Simulation summary

| formula | space group | system | functional | result |
|---|---|---|---|---|
| AgFeO₄ | P-1 | evaluated at temperature T = 300 K | r²SCAN+U | median speed of heat-carrying phonons along the highest-κ direction 2.5 km/s; median phonon scattering time for heat-carrying modes in the direction of best heat conduction 10 ps |
| Pt₂SnS₆ | C2/m | evaluated at temperature T = 300 K | r²SCAN+rVV10 | median phonon group velocity (heat-carrying modes, minimum-κ direction) 1.1 km/s; median relaxation time of heat-carrying phonons along the lowest-κ direction 80 ps |
| NaTmS₂ | R-3m | evaluated at temperature T = 600 K | r²SCAN | median phonon group velocity (heat-carrying modes, minimum-κ direction) 1.9 km/s; median relaxation time of heat-carrying phonons along the lowest-κ direction 13 ps |
| La₄N₂Te₂S | C2/m | evaluated at temperature T = 600 K | r²SCAN+rVV10 | median speed of heat-carrying phonons along the highest-κ direction 1.5 km/s; median phonon scattering time for heat-carrying modes in the direction of best heat conduction 4.5 ps |